Calculated properties

monoclinic PdNi$_7$Ge$_4$Si$_4$ [Pm], +0.8% uniaxial strain along [001]
functional: GGA-PBEsol
electronic density of states near the Fermi level (within about 0.4 eV): 0.300 states/eV per atom
strain energy: 0.233 meV per atom
uniaxial normal stress (compression negative): 0.807 GPa

orthorhombic WMoTe$_4$ [Pmn2$_1$], -1% biaxial strain in the (001) plane
functional: optB88-vdW
electronic density of states near the Fermi level (within about 0.4 eV): 0.308 states/eV per atom